Crystal, Symmetry, Case, Functional, Result
TaMo4Se10, P1, -, r2SCAN+D3(BJ), electronic density of states near the Fermi level (within about 0.4 eV) 0.333 states/eV per atom
HfNb6C2N5, Imm2, at 4 GPa, DFT (PBEsol), electronic density of states near the Fermi level (within about 0.4 eV) 0.410 states/eV per atom
RuGe2, Cmce, -, DFT (r2SCAN), electronic density of states near the Fermi level (within about 0.4 eV) 0.560 states/eV per atom
TiTaO4, Cmc2_1, -, optPBE-vdW, electronic density of states near the Fermi level (within about 0.4 eV) 0.314 states/eV per atom; spin polarisation of the electronic states near the Fermi level 74.41 %; max. atomic spin moment ms 0.858 Bohr magnetons
Cr3WTi2C6, C2/m, under uniaxial strain of -3% in the [010] direction, DFT (r2SCAN), electronic density of states near the Fermi level (within about 0.4 eV) 0.405 states/eV per atom; spin polarisation of the electronic states near the Fermi level 39.16 %; max. atomic spin moment ms 2.248 Bohr magnetons; E(ε) − E(0) 12.41 meV/atom; uniaxial stress (tension positive) -13.78 GPa
Mo3Ti2Se7Te3, P3m1, -, rev-vdW-DF2, electronic density of states near the Fermi level (within about 0.4 eV) 0.533 states/eV per atom
Cr2ZrS4, C2/m, nonmagnetic calculation, DFT (PBEsol), electronic density of states near the Fermi level (within about 0.4 eV) 0.721 states/eV per atom; energy referenced to the state obtained from a ferromagnetic (FM) initial guess 99.75 meV per Cr atom
ZrMn2Pd9, P4/mmm, -, PBEsol+SOC, electronic density of states near the Fermi level (within about 0.4 eV) 0.742 states/eV per atom; max. atomic spin moment ms 3.813 Bohr magnetons; largest orbital moment magnitude on any atom 0.011 Bohr magnetons
BaFePdP2, F222, -, BLYP, electronic density of states near the Fermi level (within about 0.4 eV) 0.576 states/eV per atom; max. atomic spin moment ms 1.943 Bohr magnetons
CrPt9Au2, P4/mmm, in the CrPt9Cu2 lattice, DFT (r2SCAN), electronic density of states near the Fermi level (within about 0.4 eV) 0.963 states/eV per atom; spin polarisation of the electronic states near the Fermi level 17.82 %; max. atomic spin moment ms 2.881 Bohr magnetons
SrCa2Cu9, R-3m, "-3% equibiaxial strain in (0001), other strain components zero", DFT (r2SCAN), electronic density of states near the Fermi level (within about 0.4 eV) 0.426 states/eV per atom; average in-plane stress (tensile positive) -5.807 GPa
ordered SrMg0.25Zn0.75Ge, C2/c, -, hybrid DFT (HSE06), electronic density of states near the Fermi level (within about 0.4 eV) 0.146 states/eV per atom